First-principles data

formula & space group & functional & heat of formation [eV/atom] \\
\hline
Zn2SeTe & P3m1 & r2SCAN meta-GGA & -0.67 \\